PET-MAD-S 1.6 (machine-learned potential) run on trigonal gallium aluminum nitride (Ga2AlN3) (space group P3m1, No. 156), +1.6% isotropic strain within the (10-10) plane finished: E_strained − E_unstrained = 6.964 meV atom⁻¹, mean biaxial stress (tension positive) = 6.160 GPa
r²SCAN run on cubic NiSiAs (space group F-43m, No. 216) finished: average volume per atom = 15.0 A^3/atom